According to HSE06 ΔSCF on r²SCAN geometries, the S–Ni complex (S_Si–Ni_i) in Si (charge 0, atom: Ni with 1 S at 2.17 Å and 5 Si at 2.29 to 2.60 Å, part of the defect) (remark: such values missed their lab check, which had only other elements; one k-point can split like atoms by about 0.3 eV) has a core-level Ni 2p binding-energy shift (relative to interstitial Ni at charge 0) of 0.24 eV.